Simulation summary

SCAN+rVV10 predicts that STeTi (#8) has a volume per atom of 24.1 Å3/atom.
SevenNet-l3i5 (machine-learned potential) predicts that CSi7 (#115) (P = 15 GPa) (remark: doubtful: it relaxed to a cell whose proportions differ from the given one's by over 8%) has a volume per atom of 15.5 Å3/atom.